Simulation summary

formula & symmetry & system & method & remark & result \\
\hline
Hf3Cr2In3 & Immm & spins alternating (001) planes & HSE06 hybrid DFT & - & DOS within ~0.4 eV of E_F 0.553 states/eV per atom; max. atomic spin moment m_s 3.022 Bohr magnetons \\
Ta2NbW5 & Cmmm & - & optB88-vdW & - & DOS within ~0.4 eV of E_F 0.534 states/eV per atom \\
NbW2Mo8 & C2/m & -2.4% biaxial strain in the (010) plane & TM & - & DOS within ~0.4 eV of E_F 0.538 states/eV per atom \\
MnIrZn4 & C2/m & +1.5% strain applied along the [100] axis & HSE06 hybrid DFT & - & DOS within ~0.4 eV of E_F 0.163 states/eV per atom; max. atomic spin moment m_s 4.268 Bohr magnetons \\
Hf3Au3Zn3Al2Ga & P-1 & - & HSE06 hybrid DFT & - & DOS within ~0.4 eV of E_F 0.368 states/eV per atom \\
ZrTi4S10 & P-3m1 & - & DFT-LDA & - & DOS within ~0.4 eV of E_F 0.255 states/eV per atom \\
NbNi2Al8 & Immm & biaxially strained by +1.5% in the (100) plane & HSE06 hybrid DFT & - & DOS within ~0.4 eV of E_F 0.240 states/eV per atom; energy difference ΔE with respect to the unstrained lattice 4.082 meV atom⁻¹; mean in-plane stress (negative in compression) 2.917 GPa \\
Rb2MoWCl12 & R-3m & biaxially strained by +1.5% in the (0001) plane & r2SCAN meta-GGA & doubtful: the average over energy may be far from the value at the Fermi level itself, and can even change the other way & DOS within ~0.4 eV of E_F 0.461 states/eV per atom \\